Calculated properties

According to ωB97X-D3(BJ), the saddle point of the gas-phase MoCl₅ + c-(OSiH₂OSiH₂OSiH₂OSiH₂) → Mo(OSiH₂OSiH₂OSiH₂OSiH₂Cl)Cl₄ reaction (doublet path; second reactant: a molecular model of a siloxane ring of four Si; surface modeled: silica) has a magnitude of the imaginary frequency of 154 cm-1, a total Hirshfeld charge on the first reactant's atoms of 0.11 e and a net spin population on the first reactant's atoms of 0.99. At the ωB97X-D3(BJ) level, the transition state of the gas-phase oxidative addition W(CO)5 + CH4 → WH(CH3)(CO)5 (singlet path) shows a magnitude of the imaginary frequency of 730 cm-1 and a total Hirshfeld charge on the first reactant's atoms of 0.06 e.